DFT results

orthorhombic NbMo (space group Cmmm), (100) surface plane, film 6.5 angstroms in thickness by WC -> DOS near E$_F$ (about ±0.2 eV) 1.944 states/eV per atom
monoclinic HfSi$_2$N$_4$ (space group Pm) by HSEsol -> calculated max. energy gap near E$_F$ 3.539 eV, calculated occupied-unoccupied gap 3.539 eV
monoclinic Ge$_4$SSe$_2$Te (space group Pm), Sb substitutional on Se (SbSe) (site 1 of 2), 1/8 substitution by rVV10 -> a 4.520 angstrom, b-axis length 3.974 angstrom, cell parameter along the c axis 11.53 angstrom, mean distance between the dopant and its 3 nearest neighbours 2.811 angstrom, atomic volume change ΔΩ/Ω$_0$ 0.824 %
cubic RuNiAl$_2$ (space group Fm$\bar{3}$m), Si substitutional on Al (SiAl), 1/16 substitution by PBEsol -> a 5.832 angstrom, mean distance between the dopant and its 8 nearest neighbours 2.476 angstrom, atomic volume change ΔΩ/Ω$_0$ -0.406 %
orthorhombic AuIn$_4$ (space group Ccce), (110) surface plane, film 8.6 angstroms in thickness by PBE -> work function 3.90 eV
body-centered cubic Ta, (110) surface plane, film 13.9 angstroms in thickness by PBE -> DOS near E$_F$ (about ±0.2 eV) 1.303 states/eV per atom
hexagonal RbMgBO3 (space group No. 194), Zn replacing B, on 1 of 6 sublattice sites by PBEsol (remark: doubtful: the moment doesn't fit the electron count, so bands are partly filled on this k-mesh) -> calculated max. energy gap near E$_F$ 3.693 eV, calculated occupied-unoccupied gap 0.000 eV
Ca2NI (space group R-3m), neutral N vacancy, 28-atom cell by PBEsol -> mean radial displacement of the defect's first coordination shell (positive outward) 0.176 angstrom, displacement d$_{max}$ of the most displaced host atom 0.181 angstrom